Computed values

RhTlLi2F6 (C2/c) by HSE06 => theoretical E_g (direct) 4.31 eV, theoretical E_g (with SOC) 4.13 eV, theoretical spin-orbit-corrected direct band-gap energy 4.24 eV
PbTlKSe2 (C2/m) by HSE06 => theoretical E_g (direct) 1.40 eV, theoretical E_g (with SOC) 1.00 eV, theoretical spin-orbit-corrected direct band-gap energy 1.25 eV